At the WC level, ordered GeTe0.5S0.5 (space group Pm) (remark: doubtful: it includes the strain energy of another functional's geometry) shows a mixing enthalpy with respect to R3m GeTe and R3m GeS of 65.34 meV/atom.